Calculated properties

When *HCOOH → *COOH + *H on Mo(321) predosed with chlorine to 7.2 atoms nm⁻² (surface cell area 1.11 nm²) is calculated with harmonic transition-state theory on rev-vdW-DF2 (remark: this method missed its lab check on clean surfaces' barriers; the barrier may be too high, as the path starts above the reactants' lowest state; any barrier to entering the layer is left out), the log10(reaction probability per collision from the gas) at 300 °C, site blocking by the layer ignored is -0.8.
We ran harmonic transition-state theory on RPBE//rev-vdW-DF2 on the reaction RuCl2(CO)3* → RuCl(CO)3* + Cl* on Ru(0001) precovered with 13.8 Al per nm² (1.02 nm² cell) (remark: may be too fast, as any rise to the separated fragments isn't counted) and found that its log10 of the reaction probability per gas-surface collision at 300 °C is 0.0.
We ran harmonic transition-state theory on r²SCAN+rVV10//rev-vdW-DF2 on the reaction Ir(EtCp)(chd)* → Ir(cyclo[C(CHCH3)CHCHCHCH])(chd)* + H* on Ir(211) precovered with 5.5 H per nm² (1.82 nm² cell, chd: 1,3-cyclohexadiene) (remark: the same calculation in rev-vdW-DF2 missed its lab check on clean surfaces' barriers; may be too fast, as any rise to the separated fragments isn't counted) and found that its log10(reaction probability per collision from the gas) at 300 °C, site blocking by the layer ignored is 0.0.
We ran harmonic transition-state theory on optB88-vdW//rev-vdW-DF2 on Rh(Me-amd)(CO)2* → Rh(CH3NC(CH3)NCH2)(CO)2* + H* over Rh(111) at 11.4 preadsorbed Al per nm² (1.57 nm² cell, Me-amd: N,N'-dimethylacetamidinate) (remark: the same calculation in rev-vdW-DF2 missed its lab check on clean surfaces' barriers; the layer has a lower arrangement that the search missed; the surface itself rearranges; the search may have missed a lower arrangement of the layer; may be too fast, as any rise to the separated fragments isn't counted) and found that its log10 of the reaction probability per gas-surface collision at 300 °C is 0.0.